Simulation summary

amorphous ternary oxide containing indium and gallium in a mole ratio of 3 to 1, O atom (bonded to 2 In and 1 Ga; 2.90 Å from the defect) at interstitial H (charge +1; as a hydroxyl; nearest metals Ga at 2.4 Å, In at 2.6 Å, In at 2.7 Å, In at 2.9 Å and In at 3.1 Å) by r²SCAN (remark: such values missed their lab check; a learned potential made the glass) -> oxygen-17 quadrupolar coupling C_Q 4.79 MHz, EFG asymmetry parameter η 0.36
amorphous Ta2O5, reaction Ta-O + HBr → Ta-Br + H-O of one molecule with one Ta-O bond, at one 1.9 Å bond picked as typical, with the attacked Ta bonded to 6 O, and the leaving O to 3 Ta at angles of 125° and 140° to the bond, before the molecule comes by r2SCAN+rVV10 (remark: a learned potential made the glass) -> Bader effective charge of the Ta being attacked 2.97 e, Bader charge on the leaving O atom -1.21 e
gaseous WS3, name: tungsten trisulfide by binary-encounter-Bethe (BEB) theory on G0W0 levels//ωB97X-D3(BJ) (remark: not checked against measurements) -> maximum total ionisation cross section by electron impact 17.6 Å², peak position of the electron-impact ionization cross section 59 eV
interfacial diffusion of Mn at the Cu(111)/β-Si₃N₄(0001) coincidence interface, periodic interface cell with 9:1 surface cells, 0° between the lattices, Si₃N₄ strain -0.3% × -0.3% by PBEsol (remark: the same calculation in r2SCAN missed its lab check; an idealized interface) -> energy difference between the substitutional Mn–vacancy pair on Cu sites and the most stable state of Mn there 0.79 eV, energy penalty for Mn as an interstitial or interstitialcy relative to its most stable state there 0.50 eV
dissociation of adsorbed Ni(CO)₄ into adsorbed Ni(CO)₃ and CO on Si-terminated NiSi₂(111) with 5.2 preadsorbed H atoms per nm², slab area 1.15 × 10⁻¹⁴ cm² per cell by optB88-vdW//rev-vdW-DF2 (remark: the same calculation in rev-vdW-DF2 missed its lab check on clean surfaces' barriers; an adsorbed state may be short-lived) -> activation barrier relative to the adsorbed reactant 0.47 eV
hydroxylated m-HfO₂(1̄11) with 2.3 terminal OH, 2.3 bridging OH and 2.3 H₂O per nm², N atom (in C8H25N4Sn; bonded to 2 C and Sn; one of 2 alike) of reacted Sn(NMe2)4 (turned into C8H25N4Sn (with H from the slab, on Hf and O)), 0.76 nm⁻² coverage by PBEsol ΔSCF on r2SCAN+rVV10 geometries (remark: not checked against measurements; other products may be lower) -> N 1s CLS w.r.t. N coordinated to 2 C and 1 Sn in a free Sn(NMe2)4 molecule -0.90 eV
near-interface Si vacancy in SiO₂/Si(111), depth 4.0 Å in Si (interface 1), site coordinated by 4 Si by HSE06 (remark: one site in one model; a nearby site is lower; a lower state of another sort isn't counted; this method missed its lab check) -> Et − Ev (0/-1), Si 0.83 eV, Ec − E(0/-1), Si 0.29 eV, (0/-1) charge transition level above the a-SiO₂ VBM 4.33 eV, separation between the amorphous SiO₂ conduction-band edge and the 0/-1 trap level, EC − Et 3.14 eV
cubic Y2O3 [Ia-3], Ru migration by the interstitial mechanism, path: the lowest for long-range travel, charge +1 by HSE06 (remark: a change of spin could lower the barrier; the supercell may bias an open shell's anisotropy; not checked against measurements) -> lowest principal component of the activation elastic dipole tensor, transition state minus the orientation average of the ground state (positive if the crystal expands) -5.0 eV, middle eigenvalue of ΔP = P_saddle − ⟨P_ground state⟩, with ⟨ ⟩ the average over orientations (positive for lattice expansion) 7.9 eV, max. principal value of the migration dipole tensor, transition state minus orientational average of the ground state (> 0 for expansion) 9.9 eV
tetragonal MoSi₂ [I4/mmm], vacancy-assisted Ca migration, substitutional on the Si site, paired with V_Si by r²SCAN (remark: this method missed its lab check; may not be converged with the cell's size) -> extrinsic diffusion activation energy (fixed vacancy concentration) 0.24 eV
joint attack of HF and H₃O⁺ on Si(OH)₃-OTi(OH)₃ (a cluster representing titanium silicate) that breaks the Si–O bond in water, 3 extra explicit H2O, [preassociated etchant] = 1 M, associative mechanism by ωB97M-V/C-PCM//B3LYP-D4 (remark: this method missed its lab check; the change with temperature is unreliable; the metal has fewer neighbors than in many solids, so may react far more easily than its film; the metal may hold too few waters; forms with a further bridge, which can be much lower, were left out) -> log10(k_Eyring/s⁻¹) per bond at 80 °C with 1 mol/L pre-associated etchant 8.9
bare AlN(0001) with a (2×2) Al adatom reconstruction, reaction Si2H6(g) → SiH3* + SiH3* (dissociative adsorption; SiH3 goes to the Al adatom and SiH3 to the Al rest atom) at an adatom and the nearest rest atom (bare Al and bare Al), simulation box cross-sectional area: 1.00 nm2 by HSE06-D3(BJ)//r2SCAN+rVV10 (remark: r2SCAN+rVV10 missed its lab check on barriers; one fragment hasn't reached its own site; other bonds change too; the product isn't quite the equation's; the saddle may be that of another motion) -> reverse barrier 1.10 eV
hexagonal La₂O₃ [P3̄m1], Fe incorporated on the La sublattice, spin magnetic moments of 6 and 7 μB in charge states +3 and +2, respectively, metastable in charge state +3 by r2SCAN + one-dimensional multiphonon theory with HSE06 coupling (remark: the same atoms are lower as another defect; may be a broken-symmetry spin state; the spin is unsure; a lower electronic state was found; the host also self-traps holes; from an extrapolated curve; such values missed their lab check badly, and real capture can be far faster) -> direct NMP hole capture cross section, 300 K, charge state +2 1.7e-20 cm²
stibnite Sb2S3 [Pnma], interstitial Ti by r2SCAN+rVV10 with HSE06 band edges (remark: a lower state may be missing) -> ZPL energy for hole capture by the +3 charge state 0.99 eV, lattice relaxation energy for hole capture by the +3 charge state 0.39 eV, average phonon energy for hole capture in charge state +3 30 meV, lower bound to the Huang-Rhys S factor for hole capture at a centre in charge state +3 13.1, classical activation barrier to radiationless hole capture at a centre of charge +3 0.23 eV, FWHM at 300 K of the luminescence from hole capture by a centre of charge +3 0.35 eV
4H-SiC, Mg–Si complex (Mg_Si–Si_C), hexagonal (h) Si site and quasicubic (k) C site, spin moment 1 μB (q = +1) and 0 μB (q = 0), metastable at q = 0 by HSE06 + one-dimensional multiphonon theory (remark: it has rearranged away from the named sites; one charge is never the lowest (negative U); near or past the s-wave limit, so it only shows fast capture; depends on where the coupling is taken; such values missed their lab check badly, and real capture can be far faster) -> direct NMP hole capture cross section, 300 K, charge state 0 1.3e-14 cm², direct NMP hole capture cross section, 150 K, charge state 0 1.4e-14 cm², direct NMP hole capture cross section, 450 K, charge state 0 1.4e-14 cm², nonradiative hole capture coefficient at 300 K, direct multiphonon emission, for a centre initially in charge state 0 1.2e-07 cm³/s, Ea(σp) near 300 K, q = 0 before capture 0.00 eV
free-standing (010) slab of polar orthorhombic (Pca21) HfO₂ with 6 cation layers, c-polar, 2×1 surface cell (53 Å²), clean faces, 2 La_Hf + 1 V_O, in the middle of the film by PBEsol on r2SCAN+rVV10 geometries (remark: not checked against measurements; includes the doped film's leaving its phase) -> energy of solution of lanthanum from hexagonal La₂O₃, forming monoclinic HfO₂ -0.429 eV per La
amorphous indium tungsten zinc oxide (In:W:Zn = 3:1:2 in atomic ratio) with interstitial hydrogen, N = 155 atoms, sample 1, EF − E_CBM = 0, with respect to ½H₂ by HSE06 (remark: a learned potential made the glass; the activation energy is too high, to judge by measurements on In-Ga-Zn oxides) -> E_f + Em (lowest formation energy, long-range migration barrier), q = +1 0.58 eV
Y at the (101̄1)[12̄10] symmetric tilt grain boundary of hcp Ru, one solute per 0.66 nm² of boundary area by r²SCAN (remark: only its sign was checked against measurements) -> Rice-Wang change in work of separation per solute atom, solute at its most stable site on either fracture surface (negative if embrittling) -2.87 eV, segregation-induced change in ideal work of fracture per unit area, solute at its most stable site on either fracture surface -0.70 J/m^2
bare Pd(111), ordered monolayer of the amine C6H7N (R-NH2 → RNH2*, R = phenyl), 4.36 molecules per nm², 2 per cell by rev-vdW-DF2 (remark: this kind of calculation missed its lab check; r2SCAN+rVV10's magnetism here may be an artefact; not every molecule is bonded to the surface) -> d_SAM (top uncoated-surface atom to top adsorbate atom, excl. H) 5.7 angstrom
S on N's site with added H near the interface of Al2O3 on GaN(0001), distance from interface 1 4.1 Å, within GaN, (0001) Ga-face in contact with Al₂O₃ by HSE06 (remark: one site in one model; its depth differs with its charge; this method missed its lab check) -> trap energy ET − EV for the +2/0 transition, with respect to the GaN valence band 2.82 eV
non-polar orthorhombic Hf₀.₅Zr₀.₅O₂ (space group Pbcn) co-doped with 3.12 cat.% Mg and 3.12 cat.% W, unstressed, disorder represented by a single Hf₁₅Zr₁₅MgWO₆₄ quasirandom cell by HSE06 on r2SCAN+rVV10 geometries (remark: not checked against measurements) -> relative energy with respect to the ferroelectric Pca2_1 phase 1.0 meV per formula unit
amorphous ternary oxide containing gallium and zinc in a mole ratio of 1 to 1, Ga atom (with a share of the trapped electrons; neighbours O at 1.86, 1.87 and 1.92 Å; nearest metal Ga at 2.63 Å; 1.62 Å from the defect) at an O vacancy (charge 0; the missing O was bonded to 2 Ga and 1 Zn; nearest metals Ga at 1.5 Å, Ga at 1.6 Å, Zn at 2.3 Å, Zn at 3.3 Å and Ga at 3.6 Å) by HSE06 ΔSCF on r2SCAN geometries (remark: not checked against measurements; a learned potential made the glass) -> XPS chemical shift ΔEb of the Ga 2p level relative to its mean in the defect-free film -0.36 eV
H abstraction from (CH₃)₂NNH₂* forming CH₃N(CH₂)NH₂* and H* on Ir(111) functionalized with 3.1 acac per nm², 1.61 nm² cell, acac: acetylacetonate by rev-vdW-DF2 (remark: this method missed its lab check on clean surfaces' barriers; the layer has a lower arrangement that the search missed; the layer rearranges into a higher form than its reference, and a lower one may exist; the search may have missed a lower arrangement of the layer; it binds differently on the clean surface; the clean surface's cell may differ in width) -> transition-state energy relative to that on the clean surface, both referenced to the gas phase 1.66 eV
amorphous ternary oxide containing indium and gallium in a mole ratio of 2 to 1, O atom (bonded to 3 In and 1 Ga; 3.87 Å from the defect) at an O vacancy (charge 0; the missing O was bonded to 3 In; nearest metals In at 1.6 Å, In at 1.9 Å, In at 2.3 Å, In at 3.3 Å and In at 3.5 Å) by LAK on r2SCAN geometries (remark: such values missed their lab check; a learned potential made the glass) -> oxygen-17 quadrupolar coupling C_Q -2.55 MHz
GaF₃ (bulk) [R-3c], etch reaction GaF3(s) + 2 PEt3(g) → GaF3(PEt3)2(g) by ωB97M-V//r2SCAN+rVV10 (remark: only r2SCAN+rVV10 has a lab check's verdict) -> overall reaction energy, normalised to the number of atoms removed 0.18 eV